DFT results

Formula, Space group, Theory, Remark, net spin moment [Bohr magnetons per atom]
ScAl₃₁C₁₆Se₈S₈, "P1, No. 1", r²SCANh, -, 0.00
Pd12Au3Sb, P4/mmm, DFT (r2SCAN), the magnetic order is undecided, 0.07